DFT results

At the PBEsol+D3 level, AlAs3GaIn2P in Cm, #8 (remark: doubtful: it includes the strain energy of another functional's geometry) shows an enthalpy of mixing ΔH_mix from the P3m1 end members In3GaPAs3 and Al3GaPAs3 of 2.668 meV atom⁻¹.